| compound | space group | expt. | functional | result |
|---|---|---|---|---|
| cubic Cs2AgYCl6 | Fm-3m | - | HSE06 | calculated least direct gap 5.72 eV |
| triclinic LiICl4 | P-1 | - | HSE06 | calculated least direct gap 2.91 eV |
| monoclinic BeTh2O5 | Cm | - | HSE06 | calculated least direct gap 5.47 eV; density 8.73 g/cm³; energy above competing phases 228 meV/atom |
| cubic BaZrO3 | Pm-3m | smallest direct gap = 5.3 eV (cubic perovskite, Gamma-Gamma), density = 6.26 g/cm³ (cubic, theoretical (X-ray) density) | HSE06 | calculated least direct gap 4.98 eV; density 6.23 g/cm³ |